* the reaction CH3CH* → CH3* + CH* on Rh(100): RPBE//rev-vdW-DF2 intrinsic activation energy of the surface step, from the adsorbed reactant 1.02 eV
* reaction MoH2Cp2* → MoH2(Cp)* + (Cp)* on Mo(110): RPBE//rev-vdW-DF2 (remark: an adsorbate's ring lies on the surface, and has nearly left its metal; it probably has a faster way to split) intrinsic activation energy of the surface step, from the adsorbed reactant 0.18 eV
* CH3CH2I* dissociation to C2H5* and I* on the Ru(0001) surface at a Cp precoverage of 1.9 nm⁻², 1.59 nm² cell: RPBE//rev-vdW-DF2 (remark: further bonds break past the saddle) intrinsic activation energy of the surface step, from the adsorbed reactant 0.15 eV, reverse reaction barrier with respect to separately adsorbed products 1.28 eV
* reaction Cu(P(CH3)3)(Cp)* → Cu(Cp)* + P(CH3)3* on Al/Cu-terminated θ-CuAl2(101): RPBE//rev-vdW-DF2 (remark: a bond is so stretched that an adsorbate may be little more than its pieces) intrinsic activation energy of the surface step, from the adsorbed reactant 0.56 eV
* reaction Ti(N(CH3)2)2Cl2* → Ti(N(CH3)2)Cl2* + N(CH3)2* on Al-terminated Al3Ti(110) precovered with 17.1 H per nm², 1.4 nm² cell: r2SCAN+rVV10//rev-vdW-DF2 (remark: the same calculation in rev-vdW-DF2 missed its lab check on clean surfaces' barriers; the layer rearranges into a higher form than its reference, and a lower one may exist; the search may have missed a lower arrangement of the layer) intrinsic activation energy of the surface step, from the adsorbed reactant 0.68 eV, transition-state energy relative to the gas-phase reactant -0.86 eV, transition-state destabilisation relative to the clean surface, both energies referenced to the gas (positive = less stable) 0.74 eV
* splitting of surface-bound SiCl4 into adsorbed SiCl3 and one chlorine adatom on the silicon-terminated (110) face of Mo3Si precovered with 8.9 carbon atoms per square nanometer, 1.35 nm² cell: optB88-vdW//rev-vdW-DF2 (remark: the same calculation in rev-vdW-DF2 missed its lab check on clean surfaces' barriers; the surface itself rearranges; may include a further rebuilding of the surface; a lower path may have been missed) intrinsic activation energy of the surface step, from the adsorbed reactant 0.51 eV, transition-state energy relative to the gas-phase reactant -0.06 eV
* the reaction AlH2(N(CH3)3)* → AlH2* + N(CH3)3* on Al-terminated NiAl(100): rev-vdW-DF2 (remark: this method missed its lab check; only an estimate, as no saddle converged) intrinsic activation energy of the surface step, from the adsorbed reactant 0.89 eV
* the reaction RuF5* → RuF4* + F* on Al-terminated RuAl(100) precovered with 14.9 H per nm², 1.07 nm² cell: optB88-vdW//rev-vdW-DF2 (remark: the same calculation in rev-vdW-DF2 missed its lab check on clean surfaces' barriers; the layer rearranges into a higher form than its reference, and a lower one may exist) intrinsic activation energy of the surface step, from the adsorbed reactant 0.66 eV
* reaction Co(iPr-amd)* → Co(CH3CH(CH3)NC(CH2)NCH(CH3)CH3)* + H* on Co/Si-terminated CoSi2(110), iPr-amd: N,N'-diisopropylacetamidinate: rev-vdW-DF2 (remark: this method missed its lab check; a much lower path may exist) intrinsic activation energy of the surface step, from the adsorbed reactant 1.66 eV
* NiSi2(111) surface reaction H2O* → OH* + H* (Si-terminated slab, 15.6 at./nm² of preadsorbed Si), 1.15 nm² cell: rev-vdW-DF2 (remark: this method missed its lab check on clean surfaces' barriers; the surface itself rearranges) intrinsic activation energy of the surface step, from the adsorbed reactant 0.34 eV, transition-state energy relative to the gas-phase reactant 0.16 eV
* CH2CHCHC* → CHCHCHC* + H* on the Ni/Si-terminated NiSi(010) surface (lattice parameters b < a < c): RPBE//rev-vdW-DF2 intrinsic activation energy of the surface step, from the adsorbed reactant 0.96 eV
* Ir(100): cyclo[C(CH3)CH(O)CHCCH]* → cyclo[C(CH3)CCCHCH(O)]* + H*: rev-vdW-DF2 (remark: this method missed its lab check) intrinsic activation energy of the surface step, from the adsorbed reactant 0.48 eV
* dissociation Si3H8* → SiH3SiHSiH3* + H* on the mixed Ru/Si-terminated RuSi(110) surface (CsCl structure) precovered with 2.1 tmm per nm², 0.97 nm² cell, tmm: trimethylenemethane: r2SCAN+rVV10//rev-vdW-DF2 (remark: the same calculation in rev-vdW-DF2 missed its lab check on clean surfaces' barriers; an adsorbate has partly split; it may split as it lands; the barrier may be far too high, as the path may not begin at the reactant's lowest pose) intrinsic activation energy of the surface step, from the adsorbed reactant 1.49 eV
* AlI* → Al* + I* step on Al/Co-terminated CoAl(110) carrying a preadsorbed phosphorus density of 5.5 per nm², 0.91 nm² cell: optB88-vdW//rev-vdW-DF2 (remark: the same calculation in rev-vdW-DF2 missed its lab check on clean surfaces' barriers; the program warned about an electronic state) intrinsic activation energy of the surface step, from the adsorbed reactant 1.21 eV
* bond scission of adsorbed N2O that gives N2* and O* on platinum (111): rev-vdW-DF2 (remark: this method missed its lab check) intrinsic activation energy of the surface step, from the adsorbed reactant 0.43 eV, transition-state energy relative to the gas-phase reactant 0.23 eV
* formation of Hf(N(CH3)2)* and (Cp)* from Hf(N(CH3)2)(Cp)* on HfN(100) with a terminating layer of Hf and N atoms: RPBE//rev-vdW-DF2 (remark: close to its periodic image, so may depend on the cell's size) intrinsic activation energy of the surface step, from the adsorbed reactant 2.14 eV
* reaction Al(Cp)* → Al* + (Cp)* on Al-terminated D023-ZrAl3(110): rev-vdW-DF2 (remark: this method missed its lab check) intrinsic activation energy of the surface step, from the adsorbed reactant 0.61 eV, transition-state energy relative to the gas-phase reactant -1.18 eV
* elementary step CoH(PF3)4* → CoH(PF3)3* + PF3* on CoSi(100) (Co/Si termination) precovered with 3.8 I per nm², 1.56 nm² cell: optB88-vdW//rev-vdW-DF2 (remark: the same calculation in rev-vdW-DF2 missed its lab check on clean surfaces' barriers; the search may have missed a lower arrangement of the layer) intrinsic activation energy of the surface step, from the adsorbed reactant 1.27 eV, transition-state energy relative to the gas-phase reactant 0.27 eV
* reaction Ti(NH2)Cp2* → Ti(NH2)(Cp)* + (Cp)* on N/Ti-terminated TiN(100): r2SCAN+rVV10//rev-vdW-DF2 (remark: the same calculation in rev-vdW-DF2 missed its lab check) intrinsic activation energy of the surface step, from the adsorbed reactant 0.15 eV
* dissociation of adsorbed SiH3CH3 into adsorbed SiH2CH3 and H on F-covered, Si-terminated tetragonal WSi2(112) (16.9 F nm⁻²), 1.24 nm² cell: rev-vdW-DF2 (remark: this method missed its lab check on clean surfaces' barriers; the surface itself rearranges; the layer rearranges into a lower form than its reference; the layer has a lower arrangement that the search missed; counts from the reactant's rearranged layer; the top may be too high, as its layer is in a higher form than the reactant's; may include a further rebuilding of the surface) intrinsic activation energy of the surface step, from the adsorbed reactant 1.84 eV
* fragmentation of surface-bound SiBrN(CH3)2 into N(CH3)2 and SiBr adsorbates on ZrSi2(021) (Si as the terminating layer, unit cell edges c < a < b): rev-vdW-DF2 (remark: this method missed its lab check) intrinsic activation energy of the surface step, from the adsorbed reactant 0.42 eV
* C2H4(ads) → 2 CH2(ads) on Ni2Al3(10-11) with Al termination: optB88-vdW//rev-vdW-DF2 (remark: the same calculation in rev-vdW-DF2 missed its lab check) intrinsic activation energy of the surface step, from the adsorbed reactant 1.69 eV, transition-state energy relative to the gas-phase reactant -0.01 eV
* hydrogen transfer from adsorbed CH2OH to the Si-terminated HfSi(210) surface (b < c < a setting) to form adsorbed CHOH: r2SCAN+rVV10//rev-vdW-DF2 (remark: the same calculation in rev-vdW-DF2 missed its lab check) intrinsic activation energy of the surface step, from the adsorbed reactant 0.87 eV
* the reaction Ti(CH3CH(CH3)O)3(CH3C(CH3)O)* → Ti(CH3CH(CH3)O)3* + CH3C(CH3)O* on Si/Ti-terminated Ti5Si3(0001): rev-vdW-DF2 (remark: this method missed its lab check; the program warned about an electronic state) intrinsic activation energy of the surface step, from the adsorbed reactant 0.25 eV